Calculated properties

## Cd3Se2Te2Zn (space group Cm), (010) surface, d_slab = 4.4 Å
PET-OMat-S (machine-learned potential) results
surface energy: 0.2 J m⁻²

## ZnTiMoO6 (zinc titanium molybdenum oxide) (space group Cm), (010) surface, d_slab = 3.7 Å
DFT-PBE results
remark: doubtful: it includes the strain energy of another functional's geometry
surface energy: 0.4 J m⁻²

## Ba5P4 (barium phosphide) (space group Pnma), (001) surface, d_slab = 8.4 Å
DFT-PBE results
remark: doubtful: it includes the strain energy of another functional's geometry
surface energy: 0.4 J m⁻²

## NiCu4 intermetallic (space group R-3m), (10-11) surface, d_slab = 8.6 Å
EAM (force field) results
surface energy: 2.3 J m⁻²

## NiCuAl2 intermetallic (space group Cm), (010) surface, d_slab = 4.4 Å
PET-OMat-S (machine-learned potential) results
surface energy: 1.7 J m⁻²

## antifluorite sodium oxide, (111) surface, d_slab = 9.6 Å
DFT-PBEsol results
surface energy: 0.4 J m⁻²

## bcc Fe (space group Im-3m), (111) surface, 7.2 Å film
AM05 results
remark: doubtful: it includes the strain energy of another functional's geometry
surface energy: 3.5 J m⁻²
experiment: Fe (bcc, Im-3m): mean surface energy = 2.1 J/m²

## AlB2GaN4 (space group P3m1), (11-20) surface, d_slab = 5.8 Å
optB88-vdW results
remark: doubtful: it includes the strain energy of another functional's geometry
surface energy: 0.5 J m⁻²

## Cd3ZnS2Se2 (space group Cm), (010) surface, 8.3 Å film
DFT (LDA) results
remark: doubtful: it includes the strain energy of another functional's geometry
surface energy: 0.5 J m⁻²

## Fe3MnPtNi (space group P4mm), (110) surface, 3.6 Å film
DFT-r2SCAN results
remark: doubtful: it includes the strain energy of another functional's geometry
surface energy: 1.9 J m⁻²

## magnesium tantalate (space group P42/mnm), (001) surface, d_slab = 13.9 Å
DFT-PBE results
surface energy: 2.0 J m⁻²

## AlGaAs2 (aluminum gallium arsenide) (space group P3m1), (11-20) surface, d_slab = 16.0 Å
PBE+D3(BJ) results
remark: doubtful: it includes the strain energy of another functional's geometry
surface energy: 0.9 J m⁻²

## Ti3Ag intermetallic (space group Pm-3m), (111) surface, d_slab = 9.3 Å
DFT-r2SCAN results
surface energy: 1.8 J m⁻²

## bismuth oxyselenide (space group I4/mmm), (101) surface, d_slab = 7.4 Å
DFT-PBE results
surface energy: 0.4 J m⁻²

## disilicon dinitride oxide (space group Cmc21), (010) surface, d_slab = 5.5 Å
PBEsol+D3(BJ) results
remark: doubtful: it includes the strain energy of another functional's geometry
surface energy: 2.5 J m⁻²

## ScInN2 (scandium indium nitride) (space group Pmmn), (010) surface, d_slab = 9.0 Å
DFT-PBE results
remark: doubtful: it includes the strain energy of another functional's geometry
surface energy: 0.7 J m⁻²

## Ni2Ge3 (nickel germanide) (space group P-3m1), (10-10) surface, d_slab = 10.5 Å
SevenNet-l3i5 (machine-learned potential) results
surface energy: 0.8 J m⁻²

## AgAuSSe (space group R3m), (11-20) surface, d_slab = 8.0 Å
PW91 results
remark: doubtful: it includes the strain energy of another functional's geometry
surface energy: 0.1 J m⁻²

## hexagonal sodium antimonide, (0001) surface, d_slab = 14.3 Å
DFT-PBE results
surface energy: 0.3 J m⁻²

## Cd3Hg2S4Se (space group R3m), (11-20) surface, d_slab = 6.4 Å
DFT-PBE results
surface energy: 0.3 J m⁻²

## NiPt intermetallic (space group P-6m2), (11-20) surface, d_slab = 6.8 Å
DFT-PBE results
surface energy: 1.8 J m⁻²

## wurtzite indium antimonide, (11-20) surface, d_slab = 6.8 Å
DFT (LDA) results
surface energy: 0.5 J m⁻²

## HfPtSi (hafnium platinum silicide) (space group Pnma), (001) surface, d_slab = 15.0 Å
vdW-DF2 results
remark: doubtful: it includes the strain energy of another functional's geometry
surface energy: 1.8 J m⁻²

## HfO2 (space group P42/nmc), (101) surface, 11.7 Å film
DFT-PBEsol results
surface energy: 1.2 J m⁻²